Simulation summary

scheelite GdVO4(001), 11.3 Å film | HSE12s | net magnetization 1.17 Bohr magnetons per atom
Ti4Mn16AlGa3 (space group P-43m) | GGA-PBEsol | net magnetization 0.01 Bohr magnetons per atom
U2Ni2Sn(100) (space group P4/mbm, No. 127), 6.7 Å film | GGA-PBEsol | net magnetization 0.40 Bohr magnetons per atom
TiBr2I (space group Cmcm) | N12 (remark: doubtful: the cell's symmetry or starting geometry may have kept it from a lower structure) | net magnetization 0.04 Bohr magnetons per atom
Fe2Pd6Cu(100) (space group Fmmm, No. 69), 5.8 Å film | r²SCAN | net magnetization 0.98 Bohr magnetons per atom
La3RhO7 (space group Cmcm, No. 63) | PBEsol+SOC | net magnetization 0.18 Bohr magnetons per atom
Ti3FeCoIr (space group I4/mmm, No. 139) | GGA-PBEsol | net magnetization 0.26 Bohr magnetons per atom
RhNi3 (space group Pm-3m, No. 221) | vdW-DF-cx | net magnetization 0.62 Bohr magnetons per atom
CoCuAl (space group P21/m), (100) surface, 7.7 Å film | LDA | net magnetization 0.39 Bohr magnetons per atom
CoAg (space group P-3m1), (10-10) surface, 9.3 Å film | r²SCAN | net magnetization 0.96 Bohr magnetons per atom
Mo3WCo2Ni8Cu2 (space group I4/mmm) | GGA-PBEsol | net magnetization 0.31 Bohr magnetons per atom
RhCo3Pt(11-20) (space group R3m, No. 160), 3.9 Å film | r²SCAN | net magnetization 1.55 Bohr magnetons per atom
Hf5Co4Pd(110) (space group P4/mmm, No. 123), 8.8 Å film | GGA-PBEsol | net magnetization 0.03 Bohr magnetons per atom
Cu2MnSiS4 (space group I-42m, No. 121) | SCAN | net magnetization 0.62 Bohr magnetons per atom
UO2Cl, sheet | optB86b-vdW+U+SOC | net magnetization 0.19 Bohr magnetons per atom
MnIr4(110) (space group I4/m, No. 87), 8.5 Å film | r²SCAN (remark: not the ground state) | net magnetization 0.80 Bohr magnetons per atom
Hf2Ti2VSe10 (space group C2/m), sheet, 1 layer | rVV10 | net magnetization 0.09 Bohr magnetons per atom
Co3Ga(100) (space group I4/mmm, No. 139), 7.2 Å film | r²SCAN+rVV10 | net magnetization 1.29 Bohr magnetons per atom
Cr2As (space group P4/nmm), (100) surface, 10.5 Å film | LDA (remark: doubtful) | net magnetization 0.49 Bohr magnetons per atom
TiFe2Co5(100) (space group I4/mmm, No. 139), 3.9 Å film | r²SCAN (remark: doubtful) | net magnetization 1.61 Bohr magnetons per atom
CaVAs2O8(100) (space group C2/m, No. 12), 12.0 Å film | HSEsol | net magnetization 0.03 Bohr magnetons per atom
HfCrP, (001) film, about 8 Å thick | LDA | net magnetization 0.00 Bohr magnetons per atom
TiIrCoSi (space group F-43m, No. 216) | LDA (remark: not the ground state) | net magnetization 0.47 Bohr magnetons per atom
Hf6Fe5Co (space group Immm, No. 71) | r²SCAN | net magnetization 0.14 Bohr magnetons per atom
MgCuSiO4 (space group Imma, No. 74) | HSE | net magnetization 0.14 Bohr magnetons per atom
Pt3Ni, (100) film, about 8 Å thick, with V for the outermost Ni | GGA-PBEsol | net magnetization 0.01 Bohr magnetons per atom
MnIr2Al3 (space group P4/mmm, No. 123) | HSE12 | net magnetization 0.56 Bohr magnetons per atom
TmS (space group Fm-3m, No. 225) | GGA-PBEsol | net magnetization 0.59 Bohr magnetons per atom
HfNbTi2O8(010) (space group Cmmm, No. 65), 10.0 Å film | r²SCAN | net magnetization 0.08 Bohr magnetons per atom
PdNi5 (space group P-6m2), (11-20) surface, 3.8 Å film | HISS | net magnetization 0.82 Bohr magnetons per atom
NiAgCu4(10-10) (space group P-3m1, No. 164), 4.5 Å film | GGA-PBEsol | net magnetization 0.06 Bohr magnetons per atom
FrRhF6 (space group R-3, No. 148) | GGA-PBEsol | net magnetization 0.25 Bohr magnetons per atom